DFT results

Q: What does PET-MAD-S 1.6 (machine-learned potential) give for Ti₄As₄TeSe₃ (C2, monoclinic)?
A: The transverse speed of sound in a polycrystal is 3.110 km/s and the elastic Debye temperature is 385.7 K.

Task: estimate the DFT-LDA result for AlNaS₂ (C2/c, monoclinic) (remark: doubtful: it relaxed to a cell whose proportions differ from the given one's by over 8%).
Answer: transverse speed of sound in a polycrystal 2.697 km/s and elastic Debye temperature 329.1 K

Q: What does DFT (PBEsol) give for Ba2SrCaC4O12 (Pm)?
A: The transverse speed of sound in a polycrystal is 2.565 km/s and the elastic Debye temperature is 356.6 K.

Task: estimate the DFT (PBEsol) result for Sr₃BaS₄ (Cmmm, orthorhombic).
Answer: transverse speed of sound in a polycrystal 2.840 km/s and elastic Debye temperature 309.3 K

As measured, Pb (Fm-3m) has a transverse speed of sound of 690 m/s (298 K, rolled). As measured, Pb (fcc, Fm-3m) has a Debye temperature of 105 K.
Task: estimate the DFT (PBEsol) result for hcp lead (P6₃/mmc, hexagonal) (started as C2/m).
Answer: transverse speed of sound in a polycrystal 1.079 km/s and elastic Debye temperature 117.0 K

Task: estimate the SevenNet-l3i5 (machine-learned potential) result for Ag₃MnCa₂Ge₄ (C222, orthorhombic).
Answer: transverse speed of sound in a polycrystal 1.861 km/s and elastic Debye temperature 228.5 K

Task: estimate the DFT (PBEsol) result for BiCaTe₃ (C2/m, monoclinic).
Answer: transverse speed of sound in a polycrystal 0.984 km/s and elastic Debye temperature 97.60 K

Q: What does PET-OMAD-S (machine-learned potential) give for Pt₂NiSc₃ (P3̄m1, trigonal)?
A: The transverse speed of sound in a polycrystal is 2.133 km/s and the elastic Debye temperature is 279.1 K.

Task: estimate the r2SCAN meta-GGA result for Al₂Fe₂ReCr₃ (Fmmm, orthorhombic).
Answer: transverse speed of sound in a polycrystal 3.946 km/s and elastic Debye temperature 571.8 K

Task: estimate the DFT (PBEsol) result for CaSrN₁₂ (F222, orthorhombic).
Answer: transverse speed of sound in a polycrystal 2.884 km/s and elastic Debye temperature 399.7 K

Task: estimate the PET-MAD-S 1.6 (machine-learned potential) result for BiIn₄CaSb (Cm, monoclinic) (remark: doubtful: it relaxed to a cell whose proportions differ from the given one's by over 8%).
Answer: transverse speed of sound in a polycrystal 1.264 km/s and elastic Debye temperature 139.0 K

Q: What does DFT (PBEsol) give for InAuCs₂H₆ (Cm, monoclinic)?
A: The transverse speed of sound in a polycrystal is 0.929 km/s and the elastic Debye temperature is 113.1 K.

Q: What does r2SCAN meta-GGA give for CsNaZrF6 (P312)?
A: The transverse speed of sound in a polycrystal is 1.570 km/s and the elastic Debye temperature is 190.5 K.

Q: What does PET-MAD-S 1.6+D3(BJ) (machine-learned potential) give for K2CdThTeS3 (Pm)?
A: The transverse speed of sound in a polycrystal is 2.014 km/s and the elastic Debye temperature is 218.0 K.

Q: What does DFT (PBEsol) give for MgSiPSb (I2₁2₁2₁, orthorhombic)?
A: The transverse speed of sound in a polycrystal is 2.640 km/s and the elastic Debye temperature is 301.8 K.

Q: What does HSE06 hybrid DFT give for TaNa₃SeS₃ (Cm, monoclinic)?
A: The transverse speed of sound in a polycrystal is 1.484 km/s and the elastic Debye temperature is 161.3 K.

Q: What does SevenNet-l3i5 (machine-learned potential) give for AlInSi2O7 (C2)?
A: The transverse speed of sound in a polycrystal is 3.867 km/s and the elastic Debye temperature is 580.3 K.

Task: estimate the PET-MAD-S 1.6 (machine-learned potential) result for BaSr2Zn (I4/mmm).
Answer: transverse speed of sound in a polycrystal 1.636 km/s and elastic Debye temperature 152.8 K

Q: What does DFT (PBEsol) give for Cs3KRb2Au3Cl3 (Cm)?
A: The transverse speed of sound in a polycrystal is 1.140 km/s and the elastic Debye temperature is 111.4 K.

Task: estimate the PET-OMAD-S (machine-learned potential) result for Al₄Ca₂SeS₇ (Pm, monoclinic).
Answer: transverse speed of sound in a polycrystal 2.975 km/s and elastic Debye temperature 352.9 K

Task: estimate the DFT (PBEsol) result for Sc₃SiC (Pm3̄m, cubic).
Answer: transverse speed of sound in a polycrystal 5.185 km/s and elastic Debye temperature 664.1 K

Q: What does DFT (PBEsol) give for Cd₆S₅Se (Pmm2, orthorhombic)?
A: The transverse speed of sound in a polycrystal is 1.856 km/s and the elastic Debye temperature is 212.3 K.

Q: What does SevenNet-l3i5 (machine-learned potential) give for AuAgSrBaO₄ (P1̄, triclinic)?
A: The transverse speed of sound in a polycrystal is 1.924 km/s and the elastic Debye temperature is 247.2 K.

Task: estimate the MACE-MPA-0 (machine-learned potential) result for ZnHg₂CdTeS₃ (Cm, monoclinic).
Answer: transverse speed of sound in a polycrystal 1.577 km/s and elastic Debye temperature 174.9 K

Q: What does MACE-MPA-0 (machine-learned potential) give for CdZnRuTi₃ (I4/mmm, tetragonal)?
A: The transverse speed of sound in a polycrystal is 2.239 km/s and the elastic Debye temperature is 296.0 K.

Q: What does PET-MAD-S 1.6 (machine-learned potential) give for AgLiCsCl₂I (P2₁, monoclinic)?
A: The transverse speed of sound in a polycrystal is 1.021 km/s and the elastic Debye temperature is 106.3 K.

Task: estimate the DFT (PBEsol) result for Co₄Al₃Ti (Im3̄m, cubic).
Answer: transverse speed of sound in a polycrystal 3.854 km/s and elastic Debye temperature 565.8 K

Task: estimate the DFT (PBEsol) result for Cs5HBrF3 (Cm).
Answer: transverse speed of sound in a polycrystal 1.261 km/s, elastic Debye temperature 132.8 K and hole mass (harmonic mean over directions) 1.150 m_e

Q: What does DFT (PBEsol) give for Sc2Zr2Si3GeAs4 (Fmm2)?
A: The transverse speed of sound in a polycrystal is 2.937 km/s and the elastic Debye temperature is 373.7 K.

Task: estimate the Stillinger-Weber (force field) result for HgCdZn₂S₃Se (Amm2, orthorhombic).
Answer: transverse speed of sound in a polycrystal 2.305 km/s and elastic Debye temperature 269.7 K

Q: What does DFT (PBEsol) give for Cu₂AgFrSe₂ (C2/m, monoclinic)?
A: The transverse speed of sound in a polycrystal is 1.227 km/s and the elastic Debye temperature is 130.1 K.

Task: estimate the DFT (PBEsol) result for Bi₂Ag₂Ba₂Se₅S (Pm, monoclinic).
Answer: transverse speed of sound in a polycrystal 1.808 km/s and elastic Debye temperature 198.3 K